Calculations on AgAlP2S6 (space group P2_1) with r2SCAN+rVV10 yield a B_0 of 35 GPa.
Calculations on Y4TiGe3O14 (space group R-3m) with r²SCAN yield a cell volume per atom of 11 Å³ per atom.
Calculations on CsNb16C8P4Se8 (space group P-6m2) with r²SCAN yield a net magnetic moment μ of 0.0 Bohr magnetons per atom.
With HSE, we obtain for Li2TlZn4AlS8 (space group P-42m) a theoretical band-gap energy of 2.9 eV.
With r2SCAN+rVV10, we obtain for the (112) surface of Ni2GeSe (space group Pmma) a surface energy per unit area of 1.0 J/m2.
With GGA-PBEsol, we obtain for Y13C62 (space group P-1) a B_0 of 121 GPa.
Calculations on SrBi3 (space group Pm-3m) with r²SCAN yield a cell volume per atom of 32 Å³ per atom.
Calculations on interstitial Ag in Tl2Cd13Te16 (space group P-4m2) with r2SCAN+rVV10 yield a relaxation volume of one Ag interstitial of 30.8 Å^3 and a change in total magnetic moment of the cell on adding one Ag atom of 0.00 Bohr magnetons.
With GGA-PBEsol, we obtain for the (221) surface of FeSi (space group Pm-3m) (no spin) a workfunction of 4.8 eV.
Calculations on Ta2SiO7 (space group C2/c) with r²SCAN yield a mass density of 6.89 g/cm3, a formation energy with respect to competing phases of 36 meV per atom and an E_coh per atom of 7.08 eV atom⁻¹.
With r²SCAN, we obtain for LiYMgN2 (space group P3m1) a net magnetic moment μ of 0.0 Bohr magnetons per atom.
Calculations on SiAsSe (space group C2) with r2SCAN+rVV10 yield a net magnetic moment μ of 0.0 Bohr magnetons per atom.
With r2SCAN with independent particles and HSE06's gap, we obtain for Ca2BN2H (space group Pnma) (gap: HSE06, wavelength: 589, thickness: 500) a variation of the optical absorption onset with polarisation of 0.05 eV, an optical absorption coefficient α at 589 nm of 0.00 per μm, a theoretical maximum solar cell efficiency for a film 500 nm thick of 0.0 %, an ε_∞ (IPA) of 3.75 and a V-number of 24.8.
Calculations on Se8S (space group C2) with r2SCAN+rVV10 yield a cell volume per atom of 27 Å³ per atom.
Calculations on NbRuB2 (space group Pnma) with r²SCAN yield a mass density of 8.32 g/cm3, a formation energy with respect to competing phases of 69 meV per atom, an E_coh per atom of 6.83 eV atom⁻¹ and a DOS at E_F of 0.39 per eV per atom.
With r2SCAN+rVV10, we obtain for NaHgZn2InTe5 (space group P212121) (face: (1 1 1)) a weighted surface energy of the Wulff shape of 0.38 J/m2, a fractional area of the dominant set of symmetry-equivalent faces on the Wulff polyhedron of 18 %, a degree of flatness of the equilibrium particle shape of 1.19, an elongation of the Wulff polyhedron of 1.01, a Wulff shape sphericity Ψ of 0.95 and a formation energy of a 5 nm nanoparticle of -0.414 eV atom⁻¹.